DFT results

Ca$_{2}$SrP$_{2}$O$_{8}$ (R$\bar{3}$m), +2.4% [0001] uniaxial strain
functional: vdW-DF-cx
electron effective mass m*: 1.59 mₑ